First-principles data

A C–Mg defect pair (C_O–Mg_Hf) in monoclinic HfO2 (charge -1, spin 1/2, on the O site with 3 Hf at a mean 2.08 Å, about C1 symmetry, nucleus: Hf with 6 O at 1.98 to 2.32 Å and 1 C at 2.47 Å, 2.47 Å from the atom with the most spin) was studied in HSE06 (remark: this charge is never the stable one; the isotropic part lacks core polarization), where its principal ¹⁷⁷Hf hyperfine value (smallest in size) equals 51.6 MHz, its principal ¹⁷⁷Hf hyperfine value (middle in size) equals 51.7 MHz and its principal ¹⁷⁷Hf hyperfine value (largest in size) equals 65.5 MHz.